crystal & system & theory & maximum harmonic vibrational wavenumber [cm⁻¹] \\
\hline
neutral complex [Sc(C$_{6}$H$_{5}$O$_{7}$)(H$_{2}$O)$_{4}$] in water & distorted pentagonal bipyramidal, singlet, ligand bound by 1 alcohol O and 2 carboxyl O, protonated at carboxyl O; ligand, in any protonation state: citrate & B3LYP-D4/C-PCM with no outer waters & 3834 \\